{"formula": "lithium copper rhodium oxide (Li₂CuRhO₄)", "sg": "P2/m", "xc": "r²SCAN+U", "total magnetic moment per atom [μB per atom]": 0.0}
{"formula": "FeMg₃O₈Si₂", "sg": "Pmc2₁", "xc": "r²SCAN+U shifted to the HSE06 gap", "direct-transition absorption onset at α = 1 × 10⁴ cm⁻¹ [eV]": 5.40, "calculated optical absorption onset relative to Eg [eV]": 1.67, "direct-transition absorption onset at α = 10 × 10⁴ cm⁻¹ [eV]": 6.76, "linear absorption coefficient (direct transitions, 589 nm) [per μm]": 0.00, "ideal solar cell efficiency η (thickness L = 0.5 μm, direct absorption) [%]": 0.0}
{"formula": "C₂H₅N₄O₃PZn", "sg": "C2/c", "xc": "r²SCAN+rVV10 shifted to the HSE06 gap", "long-wavelength refractive index": 1.67, "ε_inf": 2.79, "index of refraction at 589 nm": 1.70, "birefringence in the long-wavelength limit": 0.339, "birefringence value (Δn) at λ = 589 nm": 0.367, "Abbe number": 39}
{"formula": "LaNiPdSb2", "sg": "P4/nmm", "xc": "r2SCAN meta-GGA", "imaginary part of the interband dielectric function at 0.5 eV": 62, "imaginary part of the interband dielectric function at 0.75 eV": 48, "imaginary part of the interband dielectric function at 1 eV": 29, "imaginary part of the interband dielectric function at 1.25 eV": 15, "imaginary part of the interband dielectric function at 1.5 eV": 16, "imaginary part of the interband dielectric function at 2 eV": 16}
{"formula": "cerium silver manganese fluoride (CeAgMnF₆)", "sg": "P-31c", "xc": "r²SCAN+U", "hull distance [meV per atom]": 151, "density [g/cm³]": 4.86}
{"formula": "intermetallic CaMg₅", "sg": "F-43m", "xc": "r2SCAN meta-GGA", "imaginary part of the interband dielectric function at 0.5 eV": 152, "imaginary part of the interband dielectric function at 0.75 eV": 78, "imaginary part of the interband dielectric function at 1 eV": 64, "imaginary part of the interband dielectric function at 1.25 eV": 39, "imaginary part of the interband dielectric function at 1.5 eV": 22, "imaginary part of the interband dielectric function at 2 eV": 7.9}
{"formula": "Mg2NbIr3", "sg": "Cmmm", "xc": "r2SCAN meta-GGA", "imaginary part of the interband dielectric function at 3 eV": 22, "imaginary part of the interband dielectric function at 5 eV": 12}
{"formula": "Ba2Bi2Se5", "sg": "P-3m1", "xc": "r²SCAN+rVV10", "modulus of rigidity (G) [GPa]": 20.6, "modulus of elasticity [GPa]": 52.1, "Poisson's ratio ν": 0.27, "density [g/cm³]": 6.30, "incompressibility K [GPa]": 36.2, "universal anisotropy index A^U": 1.8}
{"formula": "olivine nickel(III) phosphate", "xc": "HSE06 hybrid DFT", "calculated energy band gap [eV]": 0.2}
{"formula": "intermetallic Zr₂AgGa₃", "sg": "Cm", "xc": "r2SCAN meta-GGA", "real part of the dielectric constant at a wavelength of 633 nm": 5.3, "imaginary permittivity ε″ at 633 nm": 20}
{"formula": "intermetallic ErPtGa", "sg": "Pnma", "xc": "r2SCAN meta-GGA", "real part of the dielectric constant at a wavelength of 633 nm": -1.5, "imaginary permittivity ε″ at 633 nm": 12}
{"formula": "titanium niobium tin nitride (Ti₃NbSn₂N₂)", "sg": "P3m1", "case": "119Sn Mössbauer spectrum", "xc": "r2SCAN meta-GGA", "average isomer shift relative to CaSnO₃ or SnO₂ [mm/s]": 2.00}
{"formula": "Ru2NbAl", "sg": "P4/mmm", "xc": "r2SCAN meta-GGA", "L* (CIELAB colour)": 80, "a* value": -3, "colour coordinate b*": -1, "CIELAB chroma C*": 3}
{"formula": "CrTiSnO6", "sg": "P42nm", "xc": "r²SCAN+U", "fully spin-polarised energy range at the top of the valence band [eV]": 0.24, "opposite-spin conduction band edge above the CBM [eV]": 1.69}
{"formula": "intermetallic Mg₅Ir₂", "sg": "P6₃/mmc", "xc": "r2SCAN meta-GGA", "average volume per atom [A^3/atom]": 18}
{"formula": "Li2C6H4O8S2·2H2O", "sg": "P-1", "xc": "r²SCAN + SOC", "valence-band spin-splitting energy [meV]": 0.00, "valence-band spin-splitting coefficient α [eV Å]": 0.00, "conduction-band spin splitting Δc [meV]": 0.00, "SOC-induced spin-splitting parameter α (conduction band) [eV Å]": 0.00}